Q: What does r2SCAN meta-GGA give for ScLaSr2O5 in P4/mmm?
A: The density is 5.18 g/cm³, the energy above competing phases is 102 meV/atom and the cohesive energy is 6.21 eV/atom.